formula & system & functional & remark & result \\
\hline
bare (110) face of RuAl & surface Ru atom (bonded to 6 Al and 4 Ru, and to W of the adsorbate; 0.1 Å above the adsorbate-free surface's top heavy atom) beside reacted WF6 (split into F4W (on Al and Ru) and 2 × F (on Al and Ru)), at a coverage of 1.00/nm² & RPBE ΔSCF on r2SCAN+rVV10 geometries & its lab check passed, but had no case like this; its calibration, in a metal, may not carry over; other products may be lower & ruthenium 3d5/2 electron binding energy below the Fermi level after calibration against a single experimental peak 279.46 eV \\
bare Ru(0001) & surface Ru atom (bonded to 9 Ru, and to B and Cl of the adsorbate; 0.1 Å above the adsorbate-free surface's top heavy atom; one of 3 alike) beside the adsorbed product of the step BCl3 → BCl2* + Cl*, coverage 0.99 per nm² & RPBE ΔSCF on r2SCAN+rVV10 geometries & its lab check passed, but had no case like this; the product may have lower forms & ruthenium 3d5/2 electron binding energy below the Fermi level after calibration against a single experimental peak 279.78 eV; binding energy offset of the ruthenium 3d5/2 photoemission peak from the substrate's own peak -0.21 eV \\